Simulation summary

At the r2SCAN level, vacancy-mediated migration of lithium in TiRu (No. 221) (Ru-site substitutional–vacancy pair, vacancy also on the Ru site) shows a Q_B(Li, TS) from Bader charge analysis of 0.81 e, a magnetic moment of Li at the transition state of 0 Bohr magnetons, a saddle-point relaxation volume of 2.2 Å3, a nearest lithium-titanium distance at the transition state of 2.63 Å and a nearest lithium-ruthenium distance at the transition state of 2.99 Å.
At the r2SCAN level, the Ca_{Ga}–Li_{Ga} complex in monoclinic Ga2O3 (charge -1, on the Ga site with 4 O at 1.84 to 1.87 Å and the Ga site with 6 O at 1.94 to 2.07 Å, atom: Li with 4 O at 1.79 to 1.92 Å, part of the defect) shows a Li Bader charge q (ground state) of 0.84 e.
At the r2SCAN level, vacancy-mediated migration of lithium in IrO2 (No. 136) (Ir-site substitutional–vacancy pair, vacancy also on the Ir site) (remark: a structure wasn't relaxed in its final electronic state) shows a Q_B(Li, TS) from Bader charge analysis of 0.90 e, a magnetic moment of Li at the transition state of 0 Bohr magnetons, a saddle-point relaxation volume of 0.2 Å3 and a nearest lithium-oxygen distance at the transition state of 1.86 Å.